Simulation summary

rev-vdW-DF2 run on CoH(PF3)4* + H* → Co(PF3)4* + H2* on CoSi(100) (Co/Si termination) finished: stretched Co-H bond length in the TS geometry (bond breaking) = 2.03 Å, transition-state H–H distance for the bond being formed = 0.94 Å, imaginary frequency of the transition state (magnitude, rigid slab) = 548 cm^-1, transition-state net Bader charge of the adsorbate = -0.56 e, zero-point energy correction to the forward activation energy = 0.00 eV
rev-vdW-DF2 run on surface reaction CoH(PF3)3_ads → Co(PF3)3_ads + H_ads on CoAl(110), Al/Co termination (remark: the program warned about an electronic state; a reactant or product has no intact minimum) finished: stretched Co-H bond length in the TS geometry (bond breaking) = 2.33 Å, imaginary frequency of the transition state (magnitude, rigid slab) = 455 cm^-1, transition-state net Bader charge of the adsorbate = -1.29 e